Computed values

ωB97M-V/SMD//B3LYP-D4 gives the intermediate in the aqueous cleavage of the Mo-N bond of MoO2(OH)-NHMoO2OH (a cluster model of the oxidised surface of a nitride of Mo) by HF2⁻ (3 further explicit waters, etchant at 1 mol/L, a path on which the metal first binds the new group; at this point: with the bond whole and a new group other than water on the metal) a Mo-N WBO (bond to leaving group) of 0.40, a q_IAO(central Mo) of 1.90 e, an IAO charge q(N) of the leaving atom of -0.95 e and a Wiberg index of the Mo–F bond just formed of 0.40.